A surface Al atom (bonded to 4 O, and to F of the adsorbate; 1.1 Å below the adsorbate-free surface's top heavy atom) beside reacted WF6 (split into F5W (on Al and O) and F (on Al)) on bare non-crystalline Al2O3 (adsorption density 0.90 nm⁻²) was studied in r2SCAN on r2SCAN+rVV10 geometries (remark: one small patch, and a learned potential made the glass; other products may be lower), where its Bader atomic charge q(Al) in the electronic ground state equals 2.50 e and its Bader charge of Al with the core hole (hole charge included) equals 2.99 e.

A surface Al atom (bonded to 6 Al, and to O of the adsorbate; 0.3 Å above the adsorbate-free surface's top heavy atom) beside the adsorbed product of the step Cu(acac)2 → Cu(acac)* + acac* on clean (111) surface of aluminum (adsorption density 0.91 nm⁻²) was studied in r2SCAN on r2SCAN+rVV10 geometries (remark: the product may have lower forms), where its Bader atomic charge q(Al) in the electronic ground state equals 0.76 e and its Bader charge of Al with the core hole (hole charge included) equals -0.38 e.

Within r²SCAN, O at the N position neighboring Li at the Al position in wurtzite aluminium nitride (space group P63mc) (charge -1, atom: Al with 1 O at 1.85 Å and 3 N at 1.87 to 1.88 Å, 1.8 Å from the defect) is found to have a ground-state q_Bader(Al) of 2.41 e and a shift in the QTAIM atomic charge of Al from its value in the defect-free crystal of 0.01 e.

Within r2SCAN on r2SCAN+rVV10 geometries, an Al atom (in CH4Al; bonded to H and C, and to 2 Cl of the surface) of reacted AlHMe2 (split into CH4AlCl (with Cl from the slab, on Cl) and CH3 (on Si)) on chlorine-passivated Si(100)-2×1 surface with a single Cl on every dimer atom (adsorption density 0.85 nm⁻²) (remark: other products may be lower) is found to have a Bader atomic charge q(Al) in the electronic ground state of 2.27 e, a Bader charge of Al with the core hole (hole charge included) of 2.28 e and a gain in QTAIM electron population of the adsorbate due to the core hole (exaggerates the charge transfer) of 0.44.